Computed values

At the HSE06 ΔSCF on r²SCAN+rVV10 geometries level, a C atom (bonded to 3 H and C; one of 2 alike) of intact adsorbed AlMe2(OiPr) on a-HfO<sub>2</sub> with OH coverage of 6.7 nm⁻² (coverage 0.84 per nm²) (remark: its lab check passed, but had no case like this; one small patch, and a learned potential made the glass) shows a C 1s core-electron binding energy (CEBE) from the adsorbate-free substrate's vacuum level on a scale anchored to one measured line of 289.26 eV. According to HSE06 hybrid DFT, interstitial gold (Au<sub>i</sub>) in beta-Si<sub>3</sub>N<sub>4</sub> [No. 176] (in the lowest form on its migration path) (remark: not checked against measurements) has a min eig(P<sub>ij</sub>), elastic dipole tensor, q = +1, E<sub>F</sub> − E<sub>VBM</sub> = 0 (positive for expansion) of 3.7 eV, an intermediate principal value of the elastic dipole tensor (positive = expansive) for charge state +1, Fermi level at the VBM of 9.2 eV and a maximum eigenvalue of the elastic dipole tensor P<sub>ij</sub> for q = +1 and E<sub>F</sub> = E<sub>VBM</sub> (positive = expansive) of 9.2 eV.